Simulation summary

r²SCAN predicts that TaAl3 on Si(111) has an interface energy of 1.23 J/m².
r²SCAN predicts that ZrSi on top of Si (111) has an interface energy of 0.86 J/m².
r²SCAN predicts that WN on top of 3C-SiC (100) has an interface energy of 0.08 J/m².
r²SCAN gives WSi₂ on top of Si (100), with segregated Bi an interface energy of 1.84 J/m².
r²SCAN gives In on AlP(001) an interface energy of 0.45 J/m².
r²SCAN gives NiSi₂ on top of Si (111), with segregated Pt an interface energy of -0.23 J/m².
r²SCAN predicts that ErSi on β-Ga2O3(100) has an interface energy of -4.09 J/m².
r²SCAN predicts that Ni₄B₃ on top of InGaAs₂ (001) has an interface energy of 1.30 J/m².
r²SCAN gives Mo₃Si on top of GaN (10-10) an interface energy of 1.99 J/m².
r²SCAN gives TaSi2 on Si(110), with segregated Li an interface energy of 1.38 J/m².
r²SCAN predicts that NbRh on top of β-Ga₂O₃ (-201) has an interface energy of 0.46 J/m².
r²SCAN gives LaB₆ on top of InGaAs₂ (110) an interface energy of 1.12 J/m².